Simulation summary

Crystal, Space group, System, Functional, ε_zz (z normal to the (110) plane) [%]
tetragonal Ge2 Np1 Rh2, I4/mmm, (110) in-plane biaxial strain of +1%, PBEsol, -0.557